Calculated properties

[PBEsol] monoclinic Sn4Cu3Au in C2/m, under biaxial strain of -1.5% in the (001) plane (remark: doubtful): average in-plane stress (tensile positive) = -2.497 GPa